Calculated properties

[HISS] C on O's site near the interface of amorphous SiO2 on β-Ga2O3(-201), 3.2 Å into the β-Ga2O3 from interface 1 (remark: one site in one model; a metastable level in HSE06; the same calculation in HSE06 missed its lab check): transition level above valence band of β-Ga2O3 (+1/0) = 3.12 eV, transition level above valence band of β-Ga2O3 (0/-1) = 3.40 eV, transition level above valence band of β-Ga2O3 (-1/-2) = 2.88 eV